DFT results

α-aluminum oxide (R-3c), (N_O–Cl_O) defect complex, lowest-energy configuration for each charge state by HSE (remark: not checked against measurements) -> ΔEf (q = +2, EF = E_VBM) at a hydrostatic volume change ΔV/V0 = -1.5% 350 meV, ΔEf (q = +2, EF = E_VBM) at a hydrostatic volume change ΔV/V0 = +1.5% -346 meV, formation energy at -2% (001) biaxial strain relative to the unstrained crystal, charge state +2, Fermi level at the valence band maximum 920 meV, formation energy at +2% (001) biaxial strain relative to the unstrained crystal, charge state +2, Fermi level at the valence band maximum -492 meV, change in defect formation energy at -1% strain under uniaxial stress along [100] for charge state +2, most favorable orientation, Fermi level at the VBM 129 meV, change in defect formation energy at +1% strain under uniaxial stress along [100] for charge state +2, most favorable orientation, Fermi level at the VBM -112 meV
4H-silicon carbide, (N_i–S_C) defect complex, lowest-energy configuration for each charge state by HSE (remark: not checked against measurements) -> ΔEf (q = +1, EF = E_VBM) at a hydrostatic volume change ΔV/V0 = -1.5% 420 meV, ΔEf (q = +1, EF = E_VBM) at a hydrostatic volume change ΔV/V0 = +1.5% -408 meV, formation energy at +2% (001) biaxial strain relative to the unstrained crystal, charge state +1, Fermi level at the valence band maximum -1222 meV, change in defect formation energy at -1% strain under uniaxial stress along [100] for charge state +1, most favorable orientation, Fermi level at the VBM 172 meV, change in defect formation energy at +1% strain under uniaxial stress along [100] for charge state +1, most favorable orientation, Fermi level at the VBM -316 meV
monoclinic gallium(III) oxide, (H_i–Fe_Ga) defect complex, lowest-energy configuration for each charge state by HSE (remark: the supercell may bias an open shell's anisotropy; not checked against measurements) -> hydrostatic strain-induced shift in formation energy for charge state q = 0 at ΔV/V = -1.5% 106 meV, hydrostatic strain-induced shift in formation energy for charge state q = 0 at ΔV/V = +1.5% -106 meV, formation energy at -2% (001) biaxial strain relative to the unstrained crystal, q = 0 263 meV, formation energy at +2% (001) biaxial strain relative to the unstrained crystal, q = 0 -255 meV, formation energy change ΔE_form of the defect in charge state 0 (uniaxial stress ∥ [100], -1% strain) 42 meV, formation energy change ΔE_form of the defect in charge state 0 (uniaxial stress ∥ [100], +1% strain) -40 meV
monoclinic hafnia, (Sn_Hf–La_Hf) defect complex, lowest-energy configuration for each charge state by HSE (remark: the pair may not be bound; not checked against measurements) -> ΔEf (q = -3, EF = E_VBM) at a hydrostatic volume change ΔV/V0 = -1.5% 656 meV, ΔEf (q = -3, EF = E_VBM) at a hydrostatic volume change ΔV/V0 = +1.5% -636 meV, formation energy at -2% (001) biaxial strain relative to the unstrained crystal, charge state -3, Fermi level at the valence band maximum 887 meV, formation energy at +2% (001) biaxial strain relative to the unstrained crystal, charge state -3, Fermi level at the valence band maximum -938 meV, ΔE^f (q = -3, EF = Ev, σ ∥ [100], ε = -1%) 285 meV, ΔE^f (q = -3, EF = Ev, σ ∥ [100], ε = +1%) -296 meV
wurtzite GaN (P63mc), Ca on Ga's site next to interstitial Li, in its lowest form at each charge by HSE (remark: not checked against measurements) -> ΔEf (q = +1, EF = E_VBM) at a hydrostatic volume change ΔV/V0 = -1.5% 272 meV, ΔEf (q = +1, EF = E_VBM) at a hydrostatic volume change ΔV/V0 = +1.5% -269 meV, formation energy at -2% (001) biaxial strain relative to the unstrained crystal, charge state +1, Fermi level at the valence band maximum 710 meV, formation energy at +2% (001) biaxial strain relative to the unstrained crystal, charge state +1, Fermi level at the valence band maximum -576 meV, change in defect formation energy at -1% strain under uniaxial stress along [100] for charge state +1, most favorable orientation, Fermi level at the VBM 136 meV, change in defect formation energy at +1% strain under uniaxial stress along [100] for charge state +1, most favorable orientation, Fermi level at the VBM -98 meV
wurtzite zinc oxide, (Al_Zn–Ag_Zn) defect complex, lowest-energy configuration for each charge state by HSE (remark: not checked against measurements) -> hydrostatic strain-induced shift in formation energy for charge state q = 0 at ΔV/V = -1.5% 53 meV, hydrostatic strain-induced shift in formation energy for charge state q = 0 at ΔV/V = +1.5% -53 meV, formation energy at -2% (001) biaxial strain relative to the unstrained crystal, q = 0 74 meV, formation energy at +2% (001) biaxial strain relative to the unstrained crystal, q = 0 -102 meV, formation energy at -1% strain under [100] uniaxial stress relative to the unstrained crystal, charge state 0, energetically most favourable orientation 5 meV, formation energy at +1% strain under [100] uniaxial stress relative to the unstrained crystal, charge state 0, energetically most favourable orientation -25 meV
monoclinic zirconium dioxide, (V_Zr–Ta_Zr) defect complex, lowest-energy configuration for each charge state by HSE (remark: not checked against measurements) -> ΔEf (q = -3, EF = E_VBM) at a hydrostatic volume change ΔV/V0 = -1.5% 58 meV, ΔEf (q = -3, EF = E_VBM) at a hydrostatic volume change ΔV/V0 = +1.5% -32 meV, formation energy at -2% (001) biaxial strain relative to the unstrained crystal, charge state -3, Fermi level at the valence band maximum 368 meV, formation energy at +2% (001) biaxial strain relative to the unstrained crystal, charge state -3, Fermi level at the valence band maximum -350 meV, ΔE^f (q = -3, EF = Ev, σ ∥ [100], ε = -1%) 126 meV, ΔE^f (q = -3, EF = Ev, σ ∥ [100], ε = +1%) -132 meV
diamond cubic silicon, (S_Si–B_Si) defect complex, lowest-energy configuration for each charge state by HSE -> hydrostatic strain-induced shift in formation energy for charge state q = 0 at ΔV/V = -1.5% -122 meV, hydrostatic strain-induced shift in formation energy for charge state q = 0 at ΔV/V = +1.5% 112 meV, strain-induced change in formation energy of the defect in charge state 0, most favourable orientation, (001) biaxial strain of -2% -238 meV, strain-induced change in formation energy of the defect in charge state 0, most favourable orientation, (001) biaxial strain of +2% 155 meV, formation energy at -1% strain under [110] uniaxial stress relative to the unstrained crystal, charge state 0, energetically most favourable orientation -97 meV, formation energy at +1% strain under [110] uniaxial stress relative to the unstrained crystal, charge state 0, energetically most favourable orientation -9 meV
carbon (Fd-3m), (C_i–As_C) defect complex, lowest-energy configuration for each charge state by HSE -> ΔEf (q = -1, EF = E_VBM) at a hydrostatic volume change ΔV/V0 = -1.5% 932 meV, ΔEf (q = -1, EF = E_VBM) at a hydrostatic volume change ΔV/V0 = +1.5% -909 meV, ΔEf at -2% biaxial strain in the (001) plane, lowest-energy defect orientation, q = -1, EF = E_VBM 1077 meV, ΔEf at +2% biaxial strain in the (001) plane, lowest-energy defect orientation, q = -1, EF = E_VBM -2832 meV, change in defect formation energy at -1% strain under uniaxial stress along [110] for charge state -1, most favorable orientation, Fermi level at the VBM 202 meV, change in defect formation energy at +1% strain under uniaxial stress along [110] for charge state -1, most favorable orientation, Fermi level at the VBM -787 meV
cubic Y2O3 (Ia-3), N on O's site next to N on O's site, in its lowest form at each charge by HSE (remark: depends on the cell's size; not checked against measurements) -> ΔEf (q = +4, EF = E_VBM) at a hydrostatic volume change ΔV/V0 = -1.5% 212 meV, ΔEf (q = +4, EF = E_VBM) at a hydrostatic volume change ΔV/V0 = +1.5% -226 meV, ΔEf at -2% biaxial strain in the (001) plane, lowest-energy defect orientation, q = +4, EF = E_VBM 279 meV, ΔEf at +2% biaxial strain in the (001) plane, lowest-energy defect orientation, q = +4, EF = E_VBM -260 meV, change in defect formation energy at -1% strain under uniaxial stress along [110] for charge state +4, most favorable orientation, Fermi level at the VBM 6 meV, change in defect formation energy at +1% strain under uniaxial stress along [110] for charge state +4, most favorable orientation, Fermi level at the VBM -92 meV
rutile tin dioxide (P42/mnm), Sb_Sn, lowest-energy configuration for each charge state by HSE (remark: not checked against measurements) -> ΔEf (q = +1, EF = E_VBM) at a hydrostatic volume change ΔV/V0 = -1.5% -56 meV, ΔEf (q = +1, EF = E_VBM) at a hydrostatic volume change ΔV/V0 = +1.5% 53 meV, formation energy at -2% (001) biaxial strain relative to the unstrained crystal, charge state +1, Fermi level at the valence band maximum -102 meV, formation energy at +2% (001) biaxial strain relative to the unstrained crystal, charge state +1, Fermi level at the valence band maximum 69 meV, ΔE^f (q = +1, EF = Ev, σ ∥ [100], ε = -1%) -11 meV, ΔE^f (q = +1, EF = Ev, σ ∥ [100], ε = +1%) 7 meV
HfSiO4 (I41/amd), Fe on Hf's site, in its lowest form at each charge by HSE (remark: the spin is unsure; the supercell may bias an open shell's anisotropy; not checked against measurements) -> hydrostatic strain-induced shift in formation energy for charge state q = 0 at ΔV/V = -1.5% -52 meV, hydrostatic strain-induced shift in formation energy for charge state q = 0 at ΔV/V = +1.5% 38 meV, formation energy at -2% (001) biaxial strain relative to the unstrained crystal, q = 0 -245 meV, formation energy at +2% (001) biaxial strain relative to the unstrained crystal, q = 0 112 meV, formation energy at -1% strain under [100] uniaxial stress relative to the unstrained crystal, charge state 0, energetically most favourable orientation -63 meV, formation energy at +1% strain under [100] uniaxial stress relative to the unstrained crystal, charge state 0, energetically most favourable orientation 23 meV
wurtzite aluminum nitride (P63mc), (N_i–Zr_Al) defect complex, lowest-energy configuration for each charge state by HSE (remark: it may have changed its form; not checked against measurements) -> ΔEf (q = +1, EF = E_VBM) at a hydrostatic volume change ΔV/V0 = -1.5% 359 meV, formation energy at -2% (001) biaxial strain relative to the unstrained crystal, charge state +1, Fermi level at the valence band maximum 815 meV
B1 magnesium oxide, (Sc_Mg–Sc_Mg) defect complex, lowest-energy configuration for each charge state by HSE (remark: the supercell may bias an open shell's anisotropy; not checked against measurements) -> hydrostatic strain-induced shift in formation energy for charge state q = 0 at ΔV/V = -1.5% 173 meV, hydrostatic strain-induced shift in formation energy for charge state q = 0 at ΔV/V = +1.5% -165 meV, strain-induced change in formation energy of the defect in charge state 0, most favourable orientation, (001) biaxial strain of -2% 338 meV, strain-induced change in formation energy of the defect in charge state 0, most favourable orientation, (001) biaxial strain of +2% -277 meV, formation energy at -1% strain under [110] uniaxial stress relative to the unstrained crystal, charge state 0, energetically most favourable orientation 30 meV, formation energy at +1% strain under [110] uniaxial stress relative to the unstrained crystal, charge state 0, energetically most favourable orientation -109 meV
α-quartz silica (P3221), (O_i–Zr_Si) defect complex, lowest-energy configuration for each charge state by HSE (remark: the supercell may bias an open shell's anisotropy; not checked against measurements) -> ΔEf (q = -1, EF = E_VBM) at a hydrostatic volume change ΔV/V0 = -1.5% 102 meV, ΔEf (q = -1, EF = E_VBM) at a hydrostatic volume change ΔV/V0 = +1.5% -97 meV, formation energy at -2% (001) biaxial strain relative to the unstrained crystal, charge state -1, Fermi level at the valence band maximum 262 meV, formation energy at +2% (001) biaxial strain relative to the unstrained crystal, charge state -1, Fermi level at the valence band maximum -238 meV, change in defect formation energy at -1% strain under uniaxial stress along [100] for charge state -1, most favorable orientation, Fermi level at the VBM 14 meV, change in defect formation energy at +1% strain under uniaxial stress along [100] for charge state -1, most favorable orientation, Fermi level at the VBM -101 meV
tetragonal germania, Ir_Ge, lowest-energy configuration for each charge state by HSE (remark: not checked against measurements) -> ΔEf (q = -1, EF = E_VBM) at a hydrostatic volume change ΔV/V0 = -1.5% 156 meV, ΔEf (q = -1, EF = E_VBM) at a hydrostatic volume change ΔV/V0 = +1.5% -145 meV, formation energy at -2% (001) biaxial strain relative to the unstrained crystal, charge state -1, Fermi level at the valence band maximum 212 meV, formation energy at +2% (001) biaxial strain relative to the unstrained crystal, charge state -1, Fermi level at the valence band maximum -107 meV, ΔE^f (q = -1, EF = Ev, σ ∥ [100], ε = -1%) 26 meV, ΔE^f (q = -1, EF = Ev, σ ∥ [100], ε = +1%) -18 meV
zinc-blende gallium arsenide (F-43m), (Sn_Ga–N_As) defect complex, lowest-energy configuration for each charge state by HSE -> ΔEf (q = -1, EF = E_VBM) at a hydrostatic volume change ΔV/V0 = -1.5% -75 meV, ΔEf (q = -1, EF = E_VBM) at a hydrostatic volume change ΔV/V0 = +1.5% 67 meV, ΔEf at -2% biaxial strain in the (001) plane, lowest-energy defect orientation, q = -1, EF = E_VBM -242 meV, ΔEf at +2% biaxial strain in the (001) plane, lowest-energy defect orientation, q = -1, EF = E_VBM -68 meV, change in defect formation energy at -1% strain under uniaxial stress along [110] for charge state -1, most favorable orientation, Fermi level at the VBM -145 meV, change in defect formation energy at +1% strain under uniaxial stress along [110] for charge state -1, most favorable orientation, Fermi level at the VBM -72 meV
boron nitride (F-43m), (C_N–C_N) defect complex, lowest-energy configuration for each charge state by HSE (remark: not checked against measurements) -> hydrostatic strain-induced shift in formation energy for charge state q = 0 at ΔV/V = -1.5% 131 meV, hydrostatic strain-induced shift in formation energy for charge state q = 0 at ΔV/V = +1.5% -131 meV, strain-induced change in formation energy of the defect in charge state 0, most favourable orientation, (001) biaxial strain of -2% -119 meV, strain-induced change in formation energy of the defect in charge state 0, most favourable orientation, (001) biaxial strain of +2% -449 meV, formation energy at -1% strain under [110] uniaxial stress relative to the unstrained crystal, charge state 0, energetically most favourable orientation -155 meV, formation energy at +1% strain under [110] uniaxial stress relative to the unstrained crystal, charge state 0, energetically most favourable orientation -116 meV
HZO (Pc), (H_i–Y_Hf) defect complex, ordered phase of the alloy, minimum-energy defect configuration at each q by HSE (remark: not checked against measurements) -> ΔEf (q = -2, EF = E_VBM) at a hydrostatic volume change ΔV/V0 = -1.5% 199 meV, ΔEf (q = -2, EF = E_VBM) at a hydrostatic volume change ΔV/V0 = +1.5% -182 meV, formation energy at -2% (001) biaxial strain relative to the unstrained crystal, charge state -2, Fermi level at the valence band maximum 159 meV, formation energy at +2% (001) biaxial strain relative to the unstrained crystal, charge state -2, Fermi level at the valence band maximum -160 meV, ΔE^f (q = -2, EF = Ev, σ ∥ [100], ε = -1%) -25 meV, ΔE^f (q = -2, EF = Ev, σ ∥ [100], ε = +1%) 23 meV